[r2SCAN on HSE06 geometries] monoclinic zirconium dioxide [P2_1/c], ruthenium on the zirconium site (Ru_Zr), q = -3, S = 1/2, approximately C1 symmetry (remark: this charge is never the stable one): total spin population on the O atoms = 0.13 electrons, total spin population on the Ru atoms = 0.91 electrons, total spin population on the Zr atoms = -0.04 electrons
[DD-PBE0 on HSE06 geometries] zircon-type ZrSiO4, complex of yttrium on the zirconium site and an oxygen vacancy (Y_Zr–V_O), net charge 0, electron spin 1/2, roughly Cs local symmetry (remark: this charge is never the stable one): total spin population on the O atoms = 0.32 electrons, total spin population on the Si atoms = 0.55 electrons, total spin population on the Y atoms = 0.06 electrons, total spin population on the Zr atoms = 0.06 electrons